| compound | space group | case | method | result |
|---|---|---|---|---|
| MgGePAs | R3m | - | PW91 | density of states N(E) averaged over approximately EF ± 0.2 eV 0.347 states/eV per atom; ⟨vF⟩ 3.230 10⁵ m/s |
| LuPd3 | Pm-3m | - | GGA-PBEsol | density of states N(E) averaged over approximately EF ± 0.2 eV 0.596 states/eV per atom; ⟨vF⟩ 3.986 10⁵ m/s; G_VRH 66.97 GPa; aggregate Young's modulus Y (VRH) 175.9 GPa; elastic stiffness coefficient c11 215.6 GPa; elastic stiffness coefficient c12 128.1 GPa |
| fluorite-type lutetium dihydride | - | - | LDA | density of states N(E) averaged over approximately EF ± 0.2 eV 0.191 states/eV per atom; ⟨vF⟩ 7.142 10⁵ m/s; G_VRH 65.82 GPa; aggregate Young's modulus Y (VRH) 163.3 GPa; elastic stiffness coefficient c11 165.6 GPa; elastic stiffness coefficient c12 74.69 GPa |
| Li2ScTa | Pmm2 | - | GGA-PBE | density of states N(E) averaged over approximately EF ± 0.2 eV 0.839 states/eV per atom; ⟨vF⟩ 2.983 10⁵ m/s |
| PdNiSi₂ | Pmn2₁ | -3% biaxial strain in the (100) plane | r²SCAN | density of states N(E) averaged over approximately EF ± 0.2 eV 0.224 states/eV per atom |
| C40 tantalum disilicide | - | +1.5% uniaxial strain along [1-100] | r²SCAN | density of states N(E) averaged over approximately EF ± 0.2 eV 0.322 states/eV per atom; E(ε) − E(0) 3.502 meV per atom; uniaxial stress (tension positive) 5.126 GPa |
| RhRuZn₂ | Fm-3m | - | r²SCAN | density of states N(E) averaged over approximately EF ± 0.2 eV 1.163 states/eV per atom; ⟨vF⟩ 3.348 10⁵ m/s; spin polarisation near the Fermi level -67.77 %; maximum atom-resolved spin moment 0.987 μB |
| AuBiTe₄ | P2/m | - | r2SCAN+rVV10 | density of states N(E) averaged over approximately EF ± 0.2 eV 0.330 states/eV per atom |
| Sr2MnCoO6 | P4/mmm | - | GGA-PBE | density of states N(E) averaged over approximately EF ± 0.2 eV 0.538 states/eV per atom; spin polarisation near the Fermi level 9.51 %; maximum atom-resolved spin moment 2.370 μB |
| ordered Hf₀.₅Ti₀.₅GeSi | F222 | +0.8% biaxial strain in the (010) plane | GGA-PBE | density of states N(E) averaged over approximately EF ± 0.2 eV 0.359 states/eV per atom; E(ε) − E(0) 2.132 meV per atom; average of the two in-plane principal stresses (tension taken as positive) 2.810 GPa |
| SbNbS4 | P-6m2 | - | GGA-PBEsol | density of states N(E) averaged over approximately EF ± 0.2 eV 0.710 states/eV per atom |
| Ba3Sr2Bi3 | P-4m2 | - | GGA-PBEsol | density of states N(E) averaged over approximately EF ± 0.2 eV 0.620 states/eV per atom |